Computed values

1. amorphous SiO2 with 4.1 OH/nm², reaction [C4H7O2]* + MoCl5 → Cl* + [C4H7O2]MoCl4 at a full inhibitor layer of butanoic acid (bound by nPrCOOH + OH* → C4H7O2* + H2O; 3.4 per nm²), less one molecule per cell,, 1.45 nm² cell, gas at 10 Pa: transition-state theory on r2SCAN+rVV10 (remark: not checked against measurements; one patch of a glass that a learned potential made; the slab has a lower form; with estimated vibrations) common logarithm of the net per-site reaction rate in s⁻¹ at 250 °C, competition from other reactions ignored -8.3, common logarithm of the net per-site reaction rate in s⁻¹ at 400 °C, competition from other reactions ignored -6.6, common logarithm of the net per-site reaction rate in s⁻¹ at 550 °C, competition from other reactions ignored -5.5
2. amorphous Al2O3 with 7.2 OH/nm², reaction MeSH → SMe* + H* (by S-H scission; MeSH = methanethiol), 1.11 nm² cell, gas at 10 Pa: transition-state theory on r2SCAN+rVV10 (remark: this method missed its lab check on sticking probabilities; one patch of a glass that a learned potential made; the product can fall back, so it assumes a further step that takes 1 s; the slab has a lower form; with estimated vibrations) common logarithm of the net per-site reaction rate in s⁻¹ at 150 °C, competition from other reactions ignored -8.7, common logarithm of the net per-site reaction rate in s⁻¹ at 250 °C, competition from other reactions ignored -9.4, common logarithm of the net per-site reaction rate in s⁻¹ at 350 °C, competition from other reactions ignored -9.8, common logarithm of the net per-site reaction rate in s⁻¹ at 450 °C, competition from other reactions ignored -10.1
3. NH2/NH-terminated amorphous Si3N4 (4.3 NH2/nm², 4.3 NH/nm²), reaction N-H* + AlCl3 → N-AlCl2* + HCl, 1.16 nm² cell, gas at 10 Pa: transition-state theory on r2SCAN+rVV10 (remark: this method missed its lab check on sticking probabilities; its edge-sharing tetrahedra may be unusually reactive; one patch of a glass that a learned potential made; the adsorbed by-product has given its proton to another atom; the slab has a lower form) common logarithm of the net per-site reaction rate in s⁻¹ at 150 °C, competition from other reactions ignored -1.7, common logarithm of the net per-site reaction rate in s⁻¹ at 250 °C, competition from other reactions ignored 1.3, common logarithm of the net per-site reaction rate in s⁻¹ at 350 °C, competition from other reactions ignored 3.2, common logarithm of the net per-site reaction rate in s⁻¹ at 450 °C, competition from other reactions ignored 4.0
4. clean W(110) surface, reaction Hf(NMe2)4 → C8H23HfN4* + H* (by C-H scission; Hf(NMe2)4 = tetrakis(dimethylamido)hafnium) at a full inhibitor layer of diethyl sulfide (bound by Et2S → C2H5S* + C2H5*; 2.7 per nm²), 1.48 nm² cell, gas at 10 Pa: transition-state theory on rev-vdW-DF2//r2SCAN+rVV10 (remark: not checked against measurements; assumes that the H is carried off; the inhibitors move aside, over an unknown barrier; with estimated vibrations) common logarithm of the net per-site reaction rate in s⁻¹ at 150 °C, competition from other reactions ignored -16.3, common logarithm of the net per-site reaction rate in s⁻¹ at 250 °C, competition from other reactions ignored -14.5, common logarithm of the net per-site reaction rate in s⁻¹ at 350 °C, competition from other reactions ignored -13.2
5. clean Ru(0001) surface, reaction Hf(NMe2)4 → C8H23HfN4* + H* (by C-H scission; Hf(NMe2)4 = tetrakis(dimethylamido)hafnium) at a full inhibitor layer of methoxytrimethylsilane (bound by SiMe3(OMe) → SiC4H11O* + ½ H2; 2.5 per nm²), 1.57 nm² cell, gas at 10 Pa: transition-state theory on rev-vdW-DF2//r2SCAN+rVV10 (remark: not checked against measurements; assumes that the H is carried off; with estimated vibrations) common logarithm of the net per-site reaction rate in s⁻¹ at 150 °C, competition from other reactions ignored -10.8, common logarithm of the net per-site reaction rate in s⁻¹ at 250 °C, competition from other reactions ignored -10.0, common logarithm of the net per-site reaction rate in s⁻¹ at 350 °C, competition from other reactions ignored -9.4
6. amorphous HfO2 with 6.7 OH per nm², reaction [C2H5S]* + HfCp(NMe2)3 → NMe2* + [C2H5S]Hf(C5H5)(NMe2)2 (HfCp(NMe2)3 = (cyclopentadienyl)tris(dimethylamido)hafnium) at a full inhibitor layer of ethanethiol (bound by EtSH + OH* → C2H5S* + H2O; 3.3 per nm²), less one molecule per cell,, 1.19 nm² cell, gas at 10 Pa: transition-state theory on ωB97M-V//r2SCAN+rVV10 (remark: not checked against measurements; a lower path may exist; from a constrained structure, not a true saddle; one patch of a glass that a learned potential made; the products lie above the transition state; the separated products may be too high; with estimated vibrations) common logarithm of the net per-site reaction rate in s⁻¹ at 150 °C, competition from other reactions ignored -3.9, common logarithm of the net per-site reaction rate in s⁻¹ at 250 °C, competition from other reactions ignored -4.1, common logarithm of the net per-site reaction rate in s⁻¹ at 350 °C, competition from other reactions ignored -4.6